At the r²SCAN level, GdAgSeS [P21] shows an energy above the ground-state hull of 17 meV/atom, a cohesive energy Ec of 4.56 eV/atom and a density ρ of 6.56 g/cm3. At the r²SCAN level, URuB4 [Cmmm] shows a net spin moment of 0.00 μB/atom. According to r²SCAN, CuZn5 [Amm2] has a rigidity modulus of 56.6 GPa, an elastic modulus of 144 GPa, a Poisson's ratio of 0.28, a density ρ of 8.03 g/cm3, a bulk modulus B of 107 GPa and an A^U of 0.19. At the r²SCAN+rVV10 level, SrHgGeSe4 [Ama2] shows a ⟨V_Bader⟩(Sr) of 20.0 Å^3, a ⟨V_Bader⟩(Hg) of 25.2 Å^3, a ⟨V_Bader⟩(Ge) of 15.0 Å^3 and a ⟨V_Bader⟩(Se) of 33.2 Å^3. At the r²SCAN level, TaFeCoGa [F-43m] shows a C11 of 306 GPa, a C12 of 139 GPa and a C44 of 133 GPa. According to r²SCAN, YZn2 [Fd-3m] has an ε2^inter(3 eV) of 7.2 and an ε2^inter(5 eV) of 10. At the r²SCAN+rVV10 shifted to the HSE06 gap level, C22H10Cl4N2 [P-1] shows a long-wavelength refractive index of 2.00, an ε∞ of 3.99, a n(589 nm) of 2.43, a birefringence Δn at long wavelengths of 0.614, a double refraction for 589 nm light of 0.702 and a direct-transition absorption onset at α = 1 × 10⁴ cm⁻¹ of 2.03 eV. At the r²SCAN level, NiMn3Cr8S16 [R3m] shows a nearest-neighbour Ni–S distance of 2.30 Å, a nearest-neighbour Mn–S distance of 2.36 Å and a nearest-neighbour Cr–S distance of 2.40 Å. At the r²SCAN level, LaCoNi2 [R-3m] shows a Co NQCC (absolute value) of 38.5 MHz, a highest nuclear quadrupole resonance frequency of cobalt of 8.26 MHz, a principal EFG component Vzz at the Ni site of 4.39 ×10²¹ V/m², a (Vxx − Vyy)/Vzz at the Ni site of 0.00, a Ni NQCC (absolute value) of 17.2 MHz and a highest nuclear quadrupole resonance frequency of nickel of 8.59 MHz. At the r²SCAN level, Nb3Rh2Ir3 [Pmmm] shows a rigidity modulus of 128 GPa, an elastic modulus of 333 GPa, a Poisson's ratio of 0.30, a density ρ of 14.4 g/cm3, a bulk modulus B of 278 GPa and an A^U of 0.27. At the r²SCAN level, Ta4SnGeC2 [P-6m2] shows an energy width ΔE of the hyperbolic window of 0.00 eV and an interband ε2 averaged over 800–2500 nm of 42. According to r²SCAN, TaNb2In [Cmmm] has a C44 of 31.0 GPa, a C55 of 76.5 GPa and a C66 of 64.3 GPa. At the r²SCAN+U+rVV10 level, Rb3CoCl5 [I4/mcm] shows a basal-plane hole effective mass of 5.6 mₑ and an effective mass of holes in the c direction of 18 mₑ. At the r²SCAN level, La2ZrPt4Ge3 [P-4m2] shows a principal EFG component Vzz at the La site of 7.28 ×10²¹ V/m², a (Vxx − Vyy)/Vzz at the La site of 0.20, a La NQCC (absolute value) of 36.2 MHz, a highest nuclear quadrupole resonance frequency of lanthanum of 7.74 MHz, a principal EFG component Vzz at the Zr site of 6.46 ×10²¹ V/m² and a (Vxx − Vyy)/Vzz at the Zr site of 0.00. At the r²SCAN+rVV10 level, TlSnPS4 [Pna2_1] shows a Tl 6s orbital occupancy per atom of 1.9, an occupied Tl 6s band center relative to the valence band maximum of -4.27 eV, a Tl 6p orbital occupancy per atom of 0.9, a Sn 5s orbital occupancy per atom of 1.9, an occupied Sn 5s band center relative to the valence band maximum of -5.02 eV and a Sn 5p orbital occupancy per atom of 1.6. According to r²SCAN, YScSeS [R3m] has an E_f of -2.03 eV/atom. According to r²SCAN, AgZn2In [Cm] has an Ag 4d orbital occupancy per atom of 9.8, an Ag 4d-band center vs. EF (occupied states) of -5.32 eV, a Zn 3d orbital occupancy per atom of 10, a Zn 3d-band center vs. EF (occupied states) of -7.73 eV, an In 5s orbital occupancy per atom of 1.6 and an In 5s-band center vs. EF (occupied states) of -5.69 eV. At the r²SCAN level, CaMg8 [I4/mmm] shows a N_3d(EF) of Ca in states/(eV·Ca atom) of 0.81. According to r²SCAN+rVV10, PuBrCl2 [Cc] has a V/N of 32.5 Å^3/atom. At the r²SCAN level, Zr12CuIn3 [P4/mmm] (remark: metallic, and in good metals electrons carry most of the heat) shows a K/G of 2.19, a longitudinal wave speed cL of 4.72 km s⁻¹, a speed of sound (transverse waves) of 2.51 km s⁻¹, a Debye velocity of 2.81 km s⁻¹, a θD of 300 K and a minimal lattice thermal conductivity (k_min) of 0.70 W/(m K). According to r²SCAN+rVV10, Ca3As2 [P-3m1] has a nearest-neighbour Ca–As distance of 2.87 Å. According to r²SCAN, TiPd2Zn [I4/mmm] (remark: metallic, and in good metals electrons carry most of the heat) has a K/G of 2.85, a longitudinal wave speed cL of 5.23 km s⁻¹, a speed of sound (transverse waves) of 2.56 km s⁻¹, a Debye velocity of 2.87 km s⁻¹, a θD of 350 K and a minimal lattice thermal conductivity (k_min) of 0.97 W/(m K). At the r²SCAN level, SrZn2 [P6_3/mmc] shows an ε2^inter(3 eV) of 8.1 and an ε2^inter(5 eV) of 4.8. At the r²SCAN+U level, Cu2NiGeO4 [P2/m] shows a nearest-neighbour Cu–O distance of 1.84 Å, a nearest-neighbour Ge–O distance of 1.86 Å and a nearest-neighbour Ni–O distance of 2.04 Å.